First-principles data

H3PO4-induced splitting of SiF3-OSi(OH)F2 (SiO2 model cluster) at its Si–O bond under aqueous conditions, 3 added explicit waters, c(etchant) = 1 mol/L, associative path instead of the lowest path located; ωB97M-V/C-PCM//B3LYP-D4 (remark: this method missed its lab check; the vibrations don't confirm a saddle); free energy of activation ΔG_act (25 °C, max. rise from reactants or any prior minimum) 65.0 kJ/mol